{"formula": "Sr5Al9", "sg": "R-3m", "xc": "PBE", "density [g/cm^3]": 3.19, "decomposition energy ΔE_d (compound minus competing phases) [meV per atom]": -1, "cohesive energy (E_coh) [eV per atom]": 3.04, "DOS at E_F [per eV per atom]": 0.48}
{"formula": "MgZnSnO4", "sg": "Imma", "xc": "r2SCAN", "density [g/cm^3]": 5.64, "decomposition energy ΔE_d (compound minus competing phases) [meV per atom]": -8, "cohesive energy (E_coh) [eV per atom]": 4.68}
{"formula": "YCoGa", "sg": "Pnma", "xc": "r2SCAN", "density [g/cm^3]": 6.62, "decomposition energy ΔE_d (compound minus competing phases) [meV per atom]": 52, "cohesive energy (E_coh) [eV per atom]": 4.35, "DOS at E_F [per eV per atom]": 0.59}
{"formula": "cubic perovskite SrFeO3", "observed": "density 5.488 g/cm³ (perovskite, from unit-cell volume)", "xc": "r²SCAN+U", "density [g/cm^3]": 5.57, "decomposition energy ΔE_d (compound minus competing phases) [meV per atom]": -10, "DOS at E_F [per eV per atom]": 0.11}
{"formula": "NdNiAl", "sg": "P-62m, hexagonal", "xc": "PBEsol", "density [g/cm^3]": 6.79, "DOS at E_F [per eV per atom]": 0.75}
{"formula": "LiSiBO4", "sg": "C2221, orthorhombic", "xc": "r2SCAN", "density [g/cm^3]": 2.76, "decomposition energy ΔE_d (compound minus competing phases) [meV per atom]": 6, "cohesive energy (E_coh) [eV per atom]": 6.17}
{"formula": "cubic Laves phase HoAl2", "observed": "density 6.095 g/cm³ (X-ray density)", "xc": "r2SCAN", "density [g/cm^3]": 6.12, "decomposition energy ΔE_d (compound minus competing phases) [meV per atom]": -93, "DOS at E_F [per eV per atom]": 0.65}
{"formula": "KVTeO6", "sg": "P3, trigonal", "xc": "r²SCAN+U", "density [g/cm^3]": 3.88, "decomposition energy ΔE_d (compound minus competing phases) [meV per atom]": 33}